Calculated properties

ωB97X-D3(BJ) run on gaseous RuO2I2⁻, doublet, anion of: diiododioxoruthenium finished: E_ZPE = 0.179 eV, lowest harmonic frequency = 30 cm-1, highest harmonic vibrational frequency = 986 cm-1
ωB97X-D3(BJ) run on gaseous IrOCl3⁻, doublet, anion of: trichlorooxoiridium (remark: a ground state's spin is unsure) finished: E_ZPE = 0.169 eV, lowest harmonic frequency = 72 cm-1, highest harmonic vibrational frequency = 983 cm-1
ωB97X-D3(BJ) run on gaseous SiH2(OtBu)⁺, singlet, cation of: (tert-butoxo)dihydridosilicon finished: E_ZPE = 3.910 eV
ωB97X-D3(BJ) run on gaseous TeF4, name: tellurium tetrafluoride finished: E_ZPE = 0.239 eV, lowest harmonic frequency = 125 cm-1, highest harmonic vibrational frequency = 714 cm-1
ωB97X-D3(BJ) run on gaseous ZnEt(NHtBu), name: (tert-butylamido)(ethyl)zinc finished: E_ZPE = 5.522 eV
ωB97X-D3(BJ) run on gaseous Mo(OEt)⁺, quintet, cation of: ethoxomolybdenum finished: E_ZPE = 1.904 eV
ωB97X-D3(BJ) run on gaseous ReCl4, name: rhenium tetrachloride finished: E_ZPE = 0.132 eV, lowest harmonic frequency = 55 cm-1, highest harmonic vibrational frequency = 432 cm-1
ωB97X-D3(BJ) run on gaseous Al(PH3)⁻, triplet, anion of: (phosphine)aluminium finished: E_ZPE = 0.670 eV, lowest harmonic frequency = 257 cm-1, highest harmonic vibrational frequency = 2295 cm-1
ωB97X-D3(BJ) run on gaseous Mo(NtBu)2Cl⁻, singlet, anion of: bis(tert-butylimido)chloromolybdenum finished: E_ZPE = 6.915 eV
ωB97X-D3(BJ) run on gaseous FeF2(CO)2⁻, quartet, anion of: dicarbonyldifluoroiron (remark: a ground state's spin is unsure) finished: E_ZPE = 0.468 eV, lowest harmonic frequency = 63 cm-1, highest harmonic vibrational frequency = 2083 cm-1
ωB97X-D3(BJ) run on gaseous GaMe(SiMe3), name: methyl(trimethylsilyl)gallium finished: E_ZPE = 3.997 eV
ωB97X-D3(BJ) run on gaseous HfCl(OH), name: chloro(hydroxo)hafnium finished: E_ZPE = 0.375 eV
ωB97X-D3(BJ) run on gaseous Cu(nacnac)(NH3), name: ammine(N,N'-dimethyl-2,4-pentanediiminato)copper finished: E_ZPE = 6.311 eV
ωB97X-D3(BJ) run on gaseous Ru(allyl)Br⁺, quartet, cation of: (allyl)bromoruthenium (remark: a ground state's spin is unsure) finished: E_ZPE = 1.955 eV
ωB97X-D3(BJ) run on gaseous NiCp2, name: bis(cyclopentadienyl)nickel finished: E_ZPE = 4.587 eV
ωB97X-D3(BJ) run on gaseous In(NH3), name: ammineindium finished: E_ZPE = 0.967 eV, lowest harmonic frequency = 178 cm-1, highest harmonic vibrational frequency = 3633 cm-1
ωB97X-D3(BJ) run on gaseous GaCl(NMe3), name: chloro(trimethylamine)gallium finished: E_ZPE = 3.371 eV
ωB97X-D3(BJ) run on gaseous CH3OO, name: methylperoxyl radical finished: E_ZPE = 1.184 eV, lowest harmonic frequency = 147 cm-1, highest harmonic vibrational frequency = 3188 cm-1
ωB97X-D3(BJ) run on gaseous BCl2(OH), name: dichloro(hydroxy)borane finished: E_ZPE = 0.593 eV, lowest harmonic frequency = 267 cm-1, highest harmonic vibrational frequency = 3875 cm-1
ωB97X-D3(BJ) run on gaseous MoO2Cl2(NHMe2)⁻, doublet, anion of: dichloro(dimethylamine)dioxomolybdenum finished: E_ZPE = 2.854 eV
ωB97X-D3(BJ) run on gaseous TiCp(OH)⁺, doublet, cation of: (cyclopentadienyl)(hydroxo)titanium finished: E_ZPE = 2.644 eV
ωB97X-D3(BJ) run on gaseous C3F6⁻, doublet, anion of: hexafluoropropene finished: E_ZPE = 0.838 eV
ωB97X-D3(BJ) run on gaseous SiF3(OAc), name: (acetato)trifluorosilane finished: E_ZPE = 1.693 eV
ωB97X-D3(BJ) run on gaseous Fe(NO)⁻, triplet, anion of: nitrosyliron finished: E_ZPE = 0.145 eV